DFT results

When a Zn atom (bonded to 5 O; 3.37 Å from the defect) at interstitial H (charge -1; as H on metal; nearest metals In at 1.9 Å, In at 2.0 Å, Ga at 2.8 Å, Ga at 3.0 Å and In at 3.3 Å) in amorphous multicomponent oxide with In, Ga and Zn cations in a mole ratio of 2:2:1 is calculated with r2SCAN (remark: such values missed their lab check; a learned potential made the glass; usually not the lowest form at this charge), the C_Q(⁶⁷Zn) is 18.5 MHz and the electric field gradient asymmetry parameter is 0.81.
When a Zn atom (bonded to 5 O; 2.47 Å from the defect) at an O vacancy (charge +2; the missing O was bonded to 1 In, 1 Ga and 2 Zn; nearest metals Zn at 1.9 Å, Ga at 2.4 Å, Zn at 2.5 Å, In at 2.6 Å and Ga at 3.4 Å) in amorphous InGaZnO4 is calculated with LAK on r²SCAN geometries (remark: such values missed their lab check; a learned potential made the glass; includes a lasting rearrangement of the glass), the C_Q(⁶⁷Zn) is 11.3 MHz.
When a Zn atom (bonded to 3 O; 3.73 Å from the defect) at an O vacancy (charge 0; the missing O was bonded to 4 Zn; nearest metals Zn at 1.4 Å, Zn at 1.9 Å, Zn at 1.9 Å, Ga at 3.3 Å and Zn at 3.5 Å) in amorphous Ga-Zn oxide (Ga:Zn = 1:5) is calculated with r2SCAN (remark: such values missed their lab check; a learned potential made the glass; the sign means little, as η is near 1), the C_Q(⁶⁷Zn) is -45.6 MHz and the electric field gradient asymmetry parameter is 0.96.
We ran r2SCAN on a Zn atom (bonded to 4 O at 1.88 to 2.10 Å) in amorphous In-Zn-O with In:Zn = 1:3 (defect-free, quenched sample 3) (remark: such values missed their lab check; a learned potential made the glass) and found that its C_Q(⁶⁷Zn) is -24.9 MHz and its electric field gradient asymmetry parameter is 0.49.
When a Zn atom (bonded to 4 O; 3.91 Å from the defect) at an O vacancy holding one H (charge +1; as H on metal; the missing O was bonded to 1 In, 1 Ga and 2 Zn; nearest metals Zn at 1.9 Å, Ga at 1.9 Å, In at 2.2 Å, Zn at 2.4 Å and In at 3.4 Å) in amorphous In-Ga-Zn oxide (In:Ga:Zn = 1:1:2) is calculated with HSE06 on r²SCAN geometries (remark: such values missed their lab check; a learned potential made the glass), the C_Q(⁶⁷Zn) is 17.9 MHz.
We ran HSE06 on r²SCAN geometries on a Zn atom (bonded to 4 O; 3.85 Å from the defect) at an O vacancy (charge 0; the missing O was bonded to 4 In; nearest metals In at 1.5 Å, In at 2.1 Å, In at 2.2 Å, In at 2.6 Å and Zn at 3.7 Å) in amorphous In-Ga-Zn oxide (In:Ga:Zn = 5:1:6) (remark: such values missed their lab check; a learned potential made the glass) and found that its C_Q(⁶⁷Zn) is 19.2 MHz.
When a Zn atom (bonded to 4 O; 3.45 Å from the defect) at an O vacancy (charge +2; the missing O was bonded to 2 In and 2 Zn; nearest metals Zn at 2.1 Å, In at 2.4 Å, In at 2.5 Å, Zn at 2.5 Å and In at 3.2 Å) in amorphous multicomponent oxide with In, Ga and Zn cations in a mole ratio of 3:1:2 is calculated with LAK on r²SCAN geometries (remark: such values missed their lab check; a learned potential made the glass), the C_Q(⁶⁷Zn) is 23.1 MHz.
When a Zn atom (bonded to 4 O at 1.91 to 2.11 Å) in amorphous In-Ga-Zn oxide (In:Ga:Zn = 1:3:6) (defect-free, quenched sample 4) is calculated with r2SCAN (remark: such values missed their lab check; a learned potential made the glass), the C_Q(⁶⁷Zn) is 35.9 MHz and the electric field gradient asymmetry parameter is 0.43.
When a Zn atom (bonded to 5 O at 2.00 to 2.18 Å) in amorphous In-Zn-O with In:Zn = 1:5 (defect-free, quenched sample 2) is calculated with r²SCAN with semicore states (remark: such values missed their lab check; a learned potential made the glass), the C_Q(⁶⁷Zn) is 18.4 MHz.
We ran HSE06 on r²SCAN geometries on a Zn atom (bonded to 4 O; 3.05 Å from the defect) at interstitial H (charge -1; as a hydroxyl; nearest metals In at 2.6 Å, In at 2.7 Å, In at 3.0 Å, Zn at 3.0 Å and In at 3.2 Å) in amorphous multicomponent oxide with In, Ga and Zn cations in a mole ratio of 4:2:3 (remark: such values missed their lab check; a learned potential made the glass; metals trap two of the electrons, and in HSE06 such forms are almost never as stable as charge +1) and found that its C_Q(⁶⁷Zn) is -30.4 MHz.
We ran r2SCAN on a Zn atom (with a share of the trapped electrons; neighbours O at 2.03, 2.03 and 2.04 Å; nearest metal Zn at 2.67 Å; 1.66 Å from the defect) at an O vacancy holding one H (charge -1; as H on metal; the missing O was bonded to 1 Ga and 2 Zn; nearest metals Zn at 1.6 Å, Zn at 1.7 Å, Zn at 2.1 Å, Zn at 2.2 Å and Zn at 3.3 Å) in amorphous multicomponent oxide with In, Ga and Zn cations in a mole ratio of 1:1:4 (remark: such values missed their lab check; a learned potential made the glass; it may ionize in a larger cell; metals trap two of the electrons, and in HSE06 such forms are almost never as stable as charge +1; includes a lasting rearrangement of the glass) and found that its C_Q(⁶⁷Zn) is 18.9 MHz and its electric field gradient asymmetry parameter is 0.18.
We ran HSE06 on r²SCAN geometries on a Zn atom (bonded to 5 O; to 4 O without the defect; 2.12 Å from the defect) at an O vacancy (charge +2; the missing O was bonded to 3 In and 1 Zn; nearest metals Zn at 2.1 Å, In at 2.5 Å, In at 2.8 Å, In at 2.9 Å and Zn at 3.2 Å) in amorphous multicomponent oxide with In, Ga and Zn cations in a mole ratio of 5:1:3 (remark: such values missed their lab check; a learned potential made the glass; includes a lasting rearrangement of the glass; the sign means little, as η is near 1) and found that its C_Q(⁶⁷Zn) is -15.2 MHz.
We ran r2SCAN on a Zn atom (bonded to 3 O and 1 H; to 3 O without the defect; 1.69 Å from the defect) at an O vacancy holding one H (charge +1; as H on metal; the missing O was bonded to 1 In, 1 Ga and 1 Zn; nearest metals Zn at 1.7 Å, Ga at 2.0 Å, In at 2.6 Å, Ga at 3.1 Å and Ga at 3.2 Å) in amorphous multicomponent oxide with In, Ga and Zn cations in a mole ratio of 1:3:2 (remark: such values missed their lab check; a learned potential made the glass) and found that its C_Q(⁶⁷Zn) is 23.6 MHz and its electric field gradient asymmetry parameter is 0.48.